DFT results

Crystal; Case; Theory; Remark; Initial-state Ga 1s binding-energy shift (relative to its element's mean in the defect-free film) [eV]; Initial-state Ga 1s binding-energy shift (relative to the same atom without the defect) [eV]
amorphous 1:1:4 indium-gallium-zinc oxide; "Ga atom (bonded to 4 O; 3.69 Å from the defect) at an O vacancy holding one H (charge -1; as H on metal; the missing O was bonded to 1 In, 1 Ga and 1 Zn; nearest metals Ga at 2.0 Å, In at 2.1 Å, Zn at 2.4 Å, In at 3.2 Å and Zn at 3.5 Å)"; r2SCAN; "not checked against measurements; a learned potential made the glass; it may ionize in a larger cell; metals trap two of the electrons, and in HSE06 such forms are almost never as stable as charge +1; without the cell's charged background, about 0.2 eV higher per unit of positive charge; with the core hole its sign may differ"; 0.47; 0.06